* ThOI2 [Cm]: rVV10 average volume per atom 29.3 A^3/atom
* TiMoGe4 [F222]: HISS average DOS within approximately ±0.2 eV of the Fermi level 0.198 states/eV per atom
* Cu2AlGaSTe3 [P1]: DFT (PBEsol) (remark: doubtful) average high-frequency dielectric constant 11.40, long-wavelength refractive index n_∞ averaged over polarisation directions 3.376
* MnTiF6 [Fm-3m], uniaxially strained by +1% along [111]: MS-B86bl largest local magnetic moment (spin contribution) 4.627 μB, strain energy 0.213 meV atom⁻¹, stress along the uniaxial loading direction (positive for tension) 0.450 GPa
* In2Al2N3As [Cmm2]: r2SCAN meta-GGA lowest zone-centre optic mode frequency (negative when imaginary) 90.23 1/cm
* Mg3Ir2RhGa3 [P-62m]: r2SCAN meta-GGA enthalpy of formation -0.51 eV per atom
* W3SnS7Se [P3m1]: vdW-DF-cx enthalpy of formation -0.73 eV per atom
* AgMg2BO4 [I-42m]: DFT (PBEsol) calculated energy gap 1.18 eV
* WInO4 [P2_1/c], uniaxially strained by -3.6% along [100]: SevenNet-0 (machine-learned potential) lowest zone-centre optic mode frequency (negative when imaginary) 79.80 1/cm
* NaBVO4 [I-4]: HSE06 hybrid DFT largest local magnetic moment (spin contribution) 0.806 μB
* Ta5Ru [C2/m], uniaxially strained by +1.5% along [010]: DFT (PBEsol) calculated energy gap 0.00 eV
* MgZr2Rh3 [P4/mmm]: PET-OMat-S (machine-learned potential) C11 155.7 GPa, C12 158.4 GPa, C13 96.14 GPa, C33 204.8 GPa, C44 49.39 GPa
* BaSrLaTaO6 [Cm]: HSE06 hybrid DFT (remark: doubtful: it includes the strain energy of another functional's geometry) mixing energy relative to Ba2LaTaO6 and Sr2LaTaO6 in the C2/m structure 5.437 meV atom⁻¹
* ZrNi2In [Fm-3m], in the TiNi2In lattice: r2SCAN meta-GGA lowest zone-centre optic mode frequency (negative when imaginary) 131.1 1/cm
* Al2NP [R3m], at a pressure of 5 GPa: HSE06 hybrid DFT average volume per atom 14.4 A^3/atom
* ThSi2-type YSi2 [I4_1/amd], uniaxially strained by -3% along [100]: PET-OMat-S (machine-learned potential) lowest zone-centre optic mode frequency (negative when imaginary) 86.57 1/cm
* LiAsN2 [I-42d]: DFT (PBEsol) enthalpy of formation -0.21 eV per atom
* TiGa2Al [I4/mmm]: DFT (PBEsol) ρ_0λ averaged over transport directions 14.54 10⁻¹⁶ Ω m², ρλ figure of merit for basal-plane transport 14.61 10⁻¹⁶ Ω m², c-axis resistivity–mean free path product 14.40 10⁻¹⁶ Ω m², Hill-averaged Poisson ratio 0.193, polycrystalline longitudinal sound velocity 6.233 km/s, shear sound speed (polycrystalline) 3.844 km/s
* InGa2Ge [Pmmm]: r2SCAN meta-GGA enthalpy of formation 0.19 eV per atom
* CaBiAsO6 [P312]: BEEF-vdW Debye temperature from elastic constants 395.6 K
* TiAs [P63/mmc], at 5 GPa: r2SCAN meta-GGA average volume per atom 16.7 A^3/atom
* FePdPt2 [P4/mmm], uniaxially strained by +1.5% along [110]: LAK (remark: doubtful) spin polarisation in the vicinity of the Fermi level -54.87 %
* InGaP2 [P-4m2], 4/4 superlattice: r2SCAN meta-GGA density 4.467 g/cm3, average distance from each atom to its closest neighbor 2.451 Å, a 4.004 Å, c-axis length 22.86 Å, average distance from In to its 4 nearest neighbors 2.528 Å, average distance from Ga to its 4 nearest neighbors 2.395 Å
* TlO3Cl [R3m]: DFT (PBEsol) lowest zone-centre optic mode frequency (negative when imaginary) 56.55 1/cm
* CoAl7 [Fm-3m], in the CoPd7 lattice: PET-OMat-S (machine-learned potential) lowest zone-centre optic mode frequency (negative when imaginary) 72.75 1/cm
* TaNbCu3Al3 [P4mm]: DFT (PBEsol) enthalpy of formation -0.06 eV per atom
* Sc2PdCuAl4 [Amm2]: PET-MAD-S 1.6 (machine-learned potential) enthalpy of formation -0.65 eV per atom
* In2Al3As4Sb [Cm]: r2SCAN meta-GGA density 4.649 g/cm3, average distance from each atom to its closest neighbor 2.513 Å, a 13.85 Å, b-axis length 4.205 Å, c-axis length 10.28 Å, β (conventional cell) 119.2 °
* Sr2LaFeO6 [Fm-3m]: r2SCAN meta-GGA (remark: not the ground state) electron effective mass 1.13 m_0
* Y4AsP2Se [P2/m]: r2SCAN meta-GGA enthalpy of formation -1.99 eV per atom
* ZnTeO4 [P2/c], +2.4% (010) biaxial strain: TASK calculated E_g (direct) 2.328 eV
* InAu2Sb [R-3m], uniaxially strained by +2.4% along [1-100]: DFT (PBEsol) average DOS within approximately ±0.2 eV of the Fermi level 0.440 states/eV per atom, average Fermi velocity 10.77 10⁵ m/s, stress along the uniaxial loading direction (positive for tension) -0.669 GPa